## triclinic Li2CrV(PO4)2(OH)2 (P-1)
r²SCAN+U results
magnetic moment: 0.28 μB/atom

## Pu2Br8F (C2/m)
r²SCAN+rVV10 results
magnetic moment: 0.64 μB/atom

## tetragonal WNi3Pt12 (P4/mmm)
r2SCAN results
magnetic moment: 0.00 μB/atom

## orthorhombic Nb2MoMn (Pmma)
r2SCAN results
magnetic moment: 0.00 μB/atom

## orthorhombic LuCrO3
r²SCAN+U results
magnetic moment: 0.00 μB/atom

## orthorhombic ZrFeAs (Pnma)
r2SCAN results
magnetic moment: 0.00 μB/atom

## Cu2MnO4 (I41/amd)
r²SCAN+U results
magnetic moment: 0.00 μB/atom

## Zr2Co3Sn (P63/mmc)
r2SCAN results
magnetic moment: 0.00 μB/atom

## rhombohedral VMnRu4Si2 (R-3m)
r2SCAN results
magnetic moment: 0.48 μB/atom

## rhombohedral MnNpBr6 (R-3)
r²SCAN+U+rVV10 results
magnetic moment: 1.00 μB/atom

## cubic TiMnIrSi (F-43m)
r2SCAN results
magnetic moment: 0.00 μB/atom

## orthorhombic CaLa2Pd (Pnma)
r2SCAN results
magnetic moment: 0.12 μB/atom

## KPuP2S7 (P21/c)
r2SCAN results
magnetic moment: 0.45 μB/atom

## monoclinic Rb3Ca2CuCl9 (C2/m)
r²SCAN+rVV10 results
magnetic moment: 0.07 μB/atom

## orthorhombic Nb2V2W (Cmcm)
r2SCAN results
magnetic moment: 0.00 μB/atom

## rhombohedral SrCr6S8 (R-3)
r2SCAN results
magnetic moment: 0.00 μB/atom

## tetragonal CoRh2 (P4/nmm)
r2SCAN results
magnetic moment: 0.85 μB/atom

## monoclinic CoPdP2O7 (C2)
r²SCAN+U results
magnetic moment: 0.00 μB/atom

## monoclinic MgMn4O8 (Pm)
r²SCAN+U results
magnetic moment: 0.00 μB/atom

## C14H20N2NiO8S2 (P-1)
r²SCAN+rVV10 results
magnetic moment: 0.04 μB/atom

## monoclinic SrCuMnSe3 (P2_1/m)
r2SCAN results
magnetic moment: 0.67 μB/atom

## tetragonal LiNiGaF6 (P4_2nm)
r²SCAN+U results
magnetic moment: 0.00 μB/atom

## TlAgHgCl5 (C2/c)
r²SCAN+rVV10 results
magnetic moment: 0.00 μB/atom

## Zr2V3Mo (R-3m)
r2SCAN results
magnetic moment: 0.06 μB/atom